DFT results

DFT (PBE) gives O incorporated on the Cl sublattice in monoclinic Na2HCl [C2/m, no. 12] (in-plane biaxial strain of +0.5%, (10-10) orientation (pseudocubic {211}), 1-in-9 substitution) a M_tot per cell of 0.999 μ_B and a maximum spin magnetic moment on a single atom of 0.647 μ_B.
PET-OMat-S (machine-learned potential) gives the (11-20) surface of trigonal MoWTaP3 [P3m1, no. 156] (film 9.7 angstroms in thickness) an E_surf of 2.28 J m⁻².
r2SCAN meta-GGA predicts that the (10-10) surface of hcp Y (film 9.3 angstroms in thickness) (remark: doubtful: it includes the strain energy of another functional's geometry) has an E_surf of 1.06 J m⁻².
DFT-LDA predicts that monoclinic PdPtSi2 [P2_1/m, no. 11] has a density of states within about 0.2 eV of the Fermi energy of 0.245 states/eV per atom.